Calculated properties

| Crystal | Space group | System | Method | Remark | Result |
|---|---|---|---|---|---|
| Cl in place of Si at the coincidence-lattice heterointerface of C54 TiSi2(001) and N-terminated wurtzite AlN(000-1) | - | one solute atom per 0.79 nm², matched at 4:9 surface cells, rotated by 0.1°, AlN strained by 2.5% and 1.9%, with a the shortest axis and c the longest | r2SCAN meta-GGA | not checked against measurements; an idealized interface, with no sites tried inside the AlN; may depend strongly on the coverage; the conductor would break within itself first; the fracture surfaces are metastable | free-surface segregation energy from a substitutional site in bulk TiSi2 (negative if bound) (solute on the TiSi2 fracture surface) -4.33 eV |
| SiHOC(CH3)(CHC(CH3)(O)) adsorbate on Ir(100) | - | - | rev-vdW-DF2 | - | shortest bond from adsorbate C to surface Ir 2.12 Å; shortest bond from adsorbate O to surface Ir 2.02 Å; shortest bond from adsorbate Si to surface Ir 2.35 Å; longest C-C bond length within the adsorbate 1.52 Å; longest C-O bond length within the adsorbate 1.41 Å; O-Si bond length within the adsorbate 1.69 Å |
| bare Rh(111) slab | - | C atom (bonded to H, C and Co, and to 2 Rh of the surface) of intact adsorbed dicobalt hexacarbonyl tert-butylacetylene, coverage 1.01 per nm² | r2SCAN+rVV10 | partly dissociated, with a bond stretched by over 18%; at best metastable, as a reacted form is lower | bond length C-H 1.15 Å; bond length C-C 1.40 Å; bond length C-Co 2.19 Å; shortest bond length C-Rh (to the surface) 2.01 Å; longest bond length C-Rh (to the surface) 2.15 Å; height above the adsorbate-free surface's top heavy atom 1.7 Å |
| gaseous PtBr | - | name: platinum monobromide | G0W0@ωB97X-D3(BJ)//ωB97X-D3(BJ) | not checked against measurements | binding energy of occupied level 7 (counted from the highest, with levels of like energy grouped) 12.9 eV; binding energy of occupied level 8 (counted from the highest, with levels of like energy grouped) 23.2 eV |
| aqueous-phase reaction of Si(OH)2(OSiH3)(CH2NH2) with H3PO4 to form Si(OH)2(CH2NH2)(OP(O)(OH)2) and SiH3(OH) | - | undissociated molecules at 1 mol/L in pure water, no explicit solvent | ωB97M-V/C-PCM//B3LYP-D4 | checked against only a few measurements | Gibbs energy of reaction at 25 °C -40.4 kJ/mol |
| β-gallium sesquioxide | - | magnesium substitutional on gallium neighboring a hafnium substitutional on gallium (Mg(Ga)–Hf(Ga)), charge +1, spin 1/2, on the Ga site with 6 O at a mean 2.00 Å and the Ga site with 6 O at a mean 2.00 Å, about C1 symmetry, nucleus: O with 3 Ga at 1.84 to 1.96 Å, 3.03 Å from the atom with the most spin | r2SCAN on HSE06 geometries | - | quadrupole coupling eQVzz/h of ¹⁷O 4.17 MHz; net spin on the atom (in its Voronoi cell) 0.043 electrons |
| amorphous ZnSnO3 | - | reaction Sn-O + HF → Sn-F + H-O of one molecule with one Sn-O bond, at one 2.05 Å bond picked for a low transition state, with the attacked Sn bonded to 6 O, and the leaving O to 3 Sn at angles of 109° and 144° to the bond | PBE0-D3(BJ) on r2SCAN+rVV10 geometries | a learned potential made the glass; the attacked bond doesn't fully break | calculated gap of the cell at Γ (at the transition state) 3.13 eV; calculated gap of the cell at Γ (in the product) 3.12 eV |
| a-InZnO (In:Zn = 5:1) | - | In atom (bonded to 5 O and 1 H; to 6 O without the defect; 2.05 Å from the defect) at an O vacancy holding one H (charge +1; as H on metal; the missing O was bonded to 3 In; nearest metals In at 2.0 Å, In at 2.0 Å, In at 2.2 Å, Zn at 3.3 Å and In at 3.6 Å) | HSE06 on r2SCAN geometries | such values missed their lab check, which had only other elements; a learned potential made the glass | quadrupole coupling C_Q of ¹¹⁵In -150 MHz |
| tantalum(III) nitride | P-62m | ε-phase structure, in tension along [10-10], other stresses relaxed | r2SCAN meta-GGA | - | strain energy (at 1% tensile strain) 1.6 meV/atom; strain energy (at 2.5% tensile strain) 9.8 meV/atom; strain energy (at 5% tensile strain) 37.6 meV/atom; strain energy (at 7.5% tensile strain) 80.9 meV/atom; strain energy (at 10% tensile strain) 137.2 meV/atom; strain energy (at 12.5% tensile strain) 203.8 meV/atom |
| the aqueous cleavage of the Si-O bond of Si(OH)F2-OSiH3 (a cluster model of SiO2) by H3PO4 | - | 1 further explicit water, etchant at 1 mol/L, associative path | ωB97M-V/C-PCM//B3LYP-D4 | this method missed its lab check | Gibbs energy of the reactant complex relative to the separated reactants (25 °C) 26.4 kJ/mol; Gibbs energy of the first intermediate relative to the separated reactants (adduct, 25 °C) 33.2 kJ/mol; Gibbs energy of the second intermediate relative to the separated reactants (adduct, 25 °C) 58.6 kJ/mol; Gibbs energy of the third transition state relative to the separated reactants (Si-O breaks, 25 °C) 59.9 kJ/mol; Gibbs energy of the product complex relative to the separated reactants (25 °C) 35.7 kJ/mol |
| Ti(NMe2)4 adsorbed on bare Pt(111) | - | coverage 0.94 per nm², intact | vdW-DF2 | the same calculation in r2SCAN+rVV10 missed its lab check | adsorption energy (negative if bound) -1.74 eV |
| product complex of the gas-phase protolysis Co(EtCp)2 + HCl → Co(EtCp)Cl + EtCpH | - | doublet; EtCpH: 1-ethylcyclopentadiene | ωB97X-D3(BJ) | - | entropy at 298 K and 1 bar relative to the separated reactants -133.8 J/(mol K); total Hirshfeld charge on the first reactant's atoms 0.24 e; net spin population on the first reactant's atoms 0.97 |
| the gas-phase protolysis Rh(CH2CHCHCH2)Cp + HCl → Rh(CH2CHCHCH2)Cl + CpH | - | - | r2SCAN-D4//ωB97X-D3(BJ) | the same calculation in ωB97M-V missed its lab check on activation energies; the saddle lies below the separated products; part of the path wasn't followed, so the barrier may be higher | activation enthalpy at 298 K (from separated reactants, singlet path) 80.8 kJ/mol |
| alpha-aluminum(III) oxide | - | hydrogen interstitial defect neighboring a zinc substitutional on aluminum (H(i)–Zn(Al)), charge +2, spin 1, about C1 symmetry, nucleus: O with 4 Al at 1.87 to 2.02 Å, 2.49 Å from the atom with the most spin | HSE06 hybrid DFT | - | net p spin on the atom (in its PAW sphere) 0.110 electrons |
| a-InZnO (In:Zn = 1:2) | - | O atom (neighbours Zn at 1.89 Å (which has 4 O), Zn at 1.92 Å (4 O), Zn at 2.04 Å (3 O), Zn at 2.10 Å (4 O); 2.46 Å from the defect) at an O vacancy holding one H (charge -1; as H on metal; the missing O was bonded to 4 Zn; nearest metals Zn at 1.6 Å, Zn at 1.6 Å, Zn at 1.8 Å, Zn at 2.1 Å and Zn at 3.3 Å) | HSE06 ΔSCF on r2SCAN geometries | not checked against measurements; a learned potential made the glass; it may ionize in a larger cell; metals trap two of the electrons, and in HSE06 such forms are almost never as stable as charge +1; without the cell's charged background, about 0.2 eV higher per unit of positive charge | core-level O 1s binding-energy shift (relative to its element's mean in the defect-free film) -0.16 eV |
| interstitial O near the interface of amorphous Al2O3 on amorphous SiO2 | - | 3.4 Å into the amorphous Al2O3 from interface 1, bonded to 1 O + 1 Si at charge +1, bonded to 2 Si at charge -2 | HISS | one site in one model; the defect moves or rebonds away from this site; its depth differs with its charge; the same calculation in HSE06 missed its lab check | effective correlation energy U (charge 0) 2.17 eV |
| cassiterite (tin(IV) oxide) | - | zinc substitutional on tin neighboring a gallium substitutional on tin (Zn(Sn)–Ga(Sn)), charge -2, spin 1/2, about Cs symmetry, nucleus: O with 1 Ga at 2.09 Å, 1 Sn at 2.14 Å and 1 Zn at 2.29 Å, with the most spin | r2SCAN on HSE06 geometries | - | quadrupole coupling eQVzz/h of ¹⁷O -12.9 MHz; net spin on the atom (in its Voronoi cell) 0.866 electrons |
| hafnon (hafnium(IV) silicate) | - | zinc substitutional on hafnium (Zn(Hf)), net spin 0 μB at charge 0 and 1 μB at charge -1, in a metastable form at charge -1 | HSE06 hybrid DFT | one charge is never the lowest (negative U) | mass-weighted displacement ΔQ between the charge states (0/-1) 6.27 amu^½ Å; largest displacement of an atom between the charge states (0/-1) 0.89 Å |
| WN | Pm-3m | K on W's site | r2SCAN meta-GGA | not checked against measurements | solution energy (against bulk K and bulk W) 7.59 eV |
| ditantalum carbide | P-3m1 | beryllium substitutional on tantalum (Be(Ta)), rich limits set by the pure elements or spontaneous vacancies, ignoring other compounds | r2SCAN meta-GGA | not checked against measurements | solution energy (Ta-rich, Be from bulk Be) 3.34 eV; solution energy (C-rich, Be from bulk Be) 2.24 eV |
| a-InGaO (In:Ga = 2:1) | - | O atom (bonded to 2 In and 1 Ga; 3.13 Å from the defect) at interstitial H (charge -1; as a hydroxyl; nearest metals In at 2.6 Å, In at 2.6 Å, In at 2.6 Å, Ga at 2.8 Å and In at 2.9 Å) | LAK on r2SCAN geometries | such values missed their lab check; a learned potential made the glass; it may ionize in a larger cell; metals trap two of the electrons, and in HSE06 such forms are almost never as stable as charge +1 | quadrupole coupling C_Q of ¹⁷O 4.39 MHz |
| tetragonal (P42/nmc) Hf0.75Zr0.25O2 with Gd on 6.25% of the cation sites and compensating vacancies on 1.56% of the O sites | - | stress-free, one quasi-random Hf23Zr7Gd2O63 cell | DFT (PBEsol) | the same calculation in r2SCAN+rVV10 missed its lab check | mean static permittivity (at fixed strain) 54.6; lowest principal static permittivity (at fixed strain) 23.3; middle principal static permittivity (at fixed strain) 57.6; highest principal static permittivity (at fixed strain) 83.1 |
| gallium(III) antimonide | F-43m | Ga PKA, bonded to 4 Sb, 144-atom cell at 0 K, kicked about 3° off [111], 3° from pointing at a bonded neighbour, on a line that passes 0.1 Å from the Sb atom 2.6 Å ahead, one trajectory after a recoil of 14.3 eV | RPBE on r2SCAN geometries | not checked against measurements | energy stored in the relaxed damage 3.14 eV |
| clean ZrN(100) surface | - | ordered monolayer of the phosphonic acid C18H39O3P (R-PO(OH)2 → RPO3H* + ½ H2, R = octadecyl), 3.18 molecules per nm², 1 per cell | rev-vdW-DF2 | this kind of calculation missed its lab check; such changes were mostly too negative | change in work function on coating 0.15 eV |
| surface reaction WCl6_ad → WCl5_ad + Cl_ad on Si-terminated WSi2(112) (tetragonal phase) in the presence of 4.8 coadsorbed I per nm² | - | 1.24 nm² cell | rev-vdW-DF2 | the saddle has no imaginary mode on a rigid slab; the layer rearranges into a higher form than its reference, and a lower one may exist | W-Cl distance in the transition state (breaking bond) 2.62 Å; net Bader charge on the adsorbate in the transition state -0.64 e; zero-point correction to the forward barrier -0.02 eV |
| Ni3Sn4 | C2/m | - | r2SCAN meta-GGA | not checked against measurements | ballistic conductance per area (across the (001) plane) 0.490 ×10¹⁵ S/m²; ballistic conductance per area (across the (100) plane) 0.414 ×10¹⁵ S/m²; ballistic conductance per area (across the (010) plane) 0.627 ×10¹⁵ S/m²; ballistic conductance per area (across the (110) plane) 0.608 ×10¹⁵ S/m²; ballistic conductance per area (across the (101) plane) 0.432 ×10¹⁵ S/m²; ballistic conductance per area (across the (011) plane) 0.607 ×10¹⁵ S/m² |
| an O vacancy near the interface of amorphous ZrO2 on amorphous SiO2 | - | 3.0 Å into the amorphous ZrO2 from interface 2, at a site bonded to 4 Zr | TASK | one site in one model; the glass itself may hold the carrier; a lower structure may be missing; the same calculation in HSE06 missed its lab check | transition level above valence band of amorphous ZrO2 (+2/0) 4.35 eV |
| hydroxylated m-ZrO2(001) slab with 7.5 bridge-bonded OH per nm² of surface | - | surface O atom (bonded to H and 2 Zr, and to Al of the adsorbate; 0.1 Å above the adsorbate-free surface's top heavy atom) beside the adsorbed product of the step O-H* + AlMe2Cl → O-AlMeCl* + CH4, coverage 0.93 per nm² | r2SCAN on r2SCAN+rVV10 geometries | the product may have lower forms | Bader charge of O (ground state) -1.38 e; Bader charge of O (with the core hole, counting its charge) -0.91 e |
| titanium | P63/mmc | vacancy-assisted sodium migration, on Ti's site, paired with a vacancy of Ti | RPBE on r2SCAN geometries | not checked against measurements; a structure wasn't relaxed in its final electronic state | migration barrier (in all three dimensions) 0.73 eV; top of the highest hop in which the guest moves (above the lowest guest-vacancy pair) 0.16 eV; solute-vacancy binding energy (positive if they attract) 0.37 eV |
| carborundum | F-43m | in biaxial tension in (110), equal strains in the plane, free along its normal | r2SCAN meta-GGA | on a coarse k-mesh that may miss the band edges | band gap (at r2SCAN's highest stress) 1.39 eV |
| V_O–2H complex near the Si4O5N2/Si(001) interface | - | 0.6 Å into the Si from interface 2 | HSE06 hybrid DFT | one site in one model | net spin moment (charge state 0) 0.00 μB |
| a-GaZnO (Ga:Zn = 1:1) | - | O atom (bonded to 2 Ga and 2 Zn; 3.68 Å from the defect) at interstitial H (charge -1; as a hydroxyl; nearest metals Ga at 2.4 Å, Zn at 2.5 Å, Zn at 2.5 Å, Ga at 2.8 Å and Ga at 3.0 Å) | HSE06 on r2SCAN geometries | such values missed their lab check; a learned potential made the glass; metals trap two of the electrons; the sign means little, as η is near 1 | quadrupole coupling C_Q of ¹⁷O -3.69 MHz |